First-principles data

HfGeTe4 (Cmc21), (110) surface, 7.7 Å film; DFT (r2SCAN); ionisation energy: 4.94 eV
strontium gold silicide SrAuSi<sub>3</sub> (I4mm, #107), (100) surface, t<sub>film</sub> = 8.9 Å; DFT (PBE) (remark: doubtful); near-Fermi-level density of states (DOS, window half-width ≈ 0.2 eV): 0.239 states/eV per atom
indium gallium aluminum arsenide InGa<sub>2</sub>Al<sub>2</sub>As<sub>5</sub> (Cm, #8), neutral Al monovacancy (V<sub>Al</sub>) (site 1 of 2), 30 atoms per supercell; DFT (PBEsol); mean outward NN displacement Δr around the defect: -0.225 angstrom; maximum host-atom displacement: 0.323 angstrom
GaAlNAs (P3m1, #156); DFT-LDA; near-Fermi-level density of states (DOS, window half-width ≈ 0.4 eV): 0.148 states/eV per atom
vanadium chromium boride VCrB<sub>4</sub> (Immm, #71); MACE-MPA-0 (machine-learned potential); K<sub>0</sub>: 269 GPa
hafnium zirconium nitride HfZrN (Pmn2<sub>1</sub>, #31), (100) surface, t<sub>film</sub> = 8.1 Å; DFT (r2SCAN); theoretical electronic band gap: 0.00 eV
Sb2Se2Te (R-3m), sheet, 1 layer; hybrid DFT (HSE06); electron affinity: 4.52 eV
titanium tin selenide TiSnSe<sub>4</sub> (C2/m, #12), ultrathin sheet, 2L; r2SCAN+rVV10; work function: 5.90 eV